Calculated properties

conversion of adsorbed Mo(OH)Cl₄ and adsorbed hydrogen into adsorbed MoCl₄ and adsorbed H₂O on Mo(110) | RPBE//rev-vdW-DF2 (remark: only an estimate, as no saddle converged) | activation energy Ea (reference: reactants adsorbed separately): 0.88 eV
the reaction CH3OH* + F* → CH3O* + HF* on Rh(111) | r2SCAN+rVV10//rev-vdW-DF2 (remark: the same calculation in rev-vdW-DF2 missed its lab check; a lower minimum lies just before the saddle; the slab's lower magnetic state isn't used) | activation energy Ea (reference: reactants adsorbed separately): 0.19 eV
the reaction Ru(CH2CHCHCH2)(PhEt)* + O* → Ru(CH2CHCHCH2)* + cyclo[C(CH2CH3)(O)CHCHCHCHCH]* on Ru(0001), PhEt: ethylbenzene | rev-vdW-DF2 (remark: this method missed its lab check; the path may rise further; only an estimate, as no saddle converged) | activation energy Ea (reference: reactants adsorbed separately): 1.77 eV
conversion of adsorbed Ir(CH₂CHCH₂)(CO)₃ and adsorbed oxygen into adsorbed Ir(CH₂CHCH)(CO)₃ and adsorbed OH on Ir(211) | optB88-vdW//rev-vdW-DF2 (remark: the same calculation in rev-vdW-DF2 missed its lab check; the barrier may be far too high, as the path may not begin at the reactant's lowest pose; further bonds break past the saddle) | activation energy Ea (reference: reactants adsorbed separately): 1.96 eV
Langmuir–Hinshelwood step Al(N(CH₃)₂)3* + TaCl₅* → Al(N(CH₃)₂)3Cl* + TaCl₄* on the Al-terminated Al₃Ta(110) slab | optB88-vdW//rev-vdW-DF2 (remark: the same calculation in rev-vdW-DF2 missed its lab check) | activation energy Ea (reference: reactants adsorbed separately): 1.11 eV